Computed values

Task: estimate the EV93 result for NbW6Mo (P4/mmm).
Answer: density of states within about 0.4 eV of the Fermi level 0.415 states/eV per atom

Q: What does LDA give for LaRhPF (P4/nmm) (remark: doubtful: it includes the strain energy of another functional's geometry)?
A: The energy of formation is -2.27 eV per atom.

Task: estimate the HISS result for yttrium hexaboride (YB₆) (Pm-3m).
Answer: density of states within about 0.4 eV of the Fermi level 0.107 states/eV per atom

Task: estimate the HSE06 result for a substitutional B impurity at the Al site (B_Al) in yttrium monoaluminate (YAlO₃) (Pnma) (1/8 substitution).
Answer: theoretical widest gap near the Fermi level 7.024 eV and theoretical gap between filled and empty levels 7.024 eV